Q: What does r2SCAN+rVV10 give for PbHgS2 (space group P3m1)?
A: The effective mass of electrons is 0.21 m_0.

Q: What does LDA give for Al4PAs2Sb (space group Pm, No. 6) (remark: doubtful)?
A: The effective mass of electrons is 0.28 m_0.

Q: What does RPBE give for AgGaSSe (space group C2, No. 5) (C2 order)?
A: The effective mass of electrons is 0.11 m_0.

Q: What does GGA-PBEsol give for high-temperature tetragonal NbPO5?
A: The effective mass of electrons is 1.51 m_0.

Task: estimate the revPBE+D3 result for Mg2SnGeO6 (space group R3, No. 146) (+2% uniaxial strain along [11-20], other dimensions held).
Answer: effective mass of electrons 0.29 m_0

Task: estimate the GFN1-xTB (tight binding) result for W4S7Se (space group P3m1, No. 156) (at 0.5 GPa).
Answer: effective mass of electrons 0.61 m_0

Q: What does GGA-PBEsol give for KFeSe2 (space group C2/c, No. 15) (remark: doubtful: the gap is so narrow that the bands may be inverted)?
A: The effective mass of electrons is 2.11 m_0.

Task: estimate the revPBE+U result for Sr3Ti2ZrO9 (space group P4/mmm, No. 123).
Answer: effective mass of electrons 0.74 m_0